Calculated properties

When HfTiGe2 [Amm2] is calculated with DFT-PBE, the mean density of states in a window of roughly ±0.2 eV centred on EF is 0.461 states/eV per atom and the ⟨vF⟩ is 4.132 10⁵ m/s.
We ran revPBE on hcp Al(10-10) [P63/mmc, #194] (film thickness 12.4 Å) and found that its work function Φ is 4.0 eV. Experimentally, Al (Fm-3m) has a work function of 4.1 eV (metal in Al-SiO2-Si contact).
When TaNbP2(11-20) [P-6m2, #187] (film thickness 6.6 Å) is calculated with MACE-MPA-0 (machine-learned potential), the surface formation energy is 2.1 J m⁻².
When the (100) surface of orthorhombic PtSi [Pnma] (5.6 Å film) is calculated with DFT-PBE (remark: doubtful: it includes the strain energy of another functional's geometry), the surface formation energy is 1.6 J m⁻².
We ran DFT (LDA) on a sheet of MoTe2 [P21/m] (2 layers) and found that its cleaving energy is 0.2 J m⁻².
We ran CHGNet 0.3.0 (machine-learned potential) on HfWO4(010) [Cmmm, #65] (film thickness 10.5 Å) and found that its surface formation energy is 0.7 J m⁻².
When a neutral Au vacancy in Cu5AuSn2 [Amm2] (32-atom cell) is calculated with DFT-PBE, the mean density of states in a window of roughly ±0.4 eV centred on EF is 0.304 states/eV per atom.
When LiAg(001) [I41/amd, #141] (film thickness 9.1 Å) is calculated with DFT-PBE, the ⟨dNN⟩ is 2.778 Å, the film thickness (nucleus to nucleus) is 7.715 Å and the shortest nearest-neighbor distance is 2.761 Å.
We ran DFT-PBE on Ru3Rh(010) [Pmmn, #59] (film thickness 4.3 Å) and found that its work function Φ is 5.1 eV.
We ran DFT-PBEsol on Si5GeC2Sn2 [Imm2, #44] and found that its D_calc is 4.321 g/cm3, its ⟨dNN⟩ is 2.188 Å, its a is 3.587 Å, its unit-cell parameter b is 3.688 Å, its unit cell dimension c is 27.57 Å and its average distance from Ge to its 4 nearest neighbors is 2.222 Å.
We ran PBE+D3(BJ) on a sheet of InGaSSe [R3m] (2 layers) (remark: doubtful) and found that its valence band maximum below the vacuum level is 5.3 eV.
When ZrNiSi2(100) [Pmn21, #31] (film thickness 7.7 Å) is calculated with PET-OMAD-S (machine-learned potential), the surface formation energy is 1.6 J m⁻².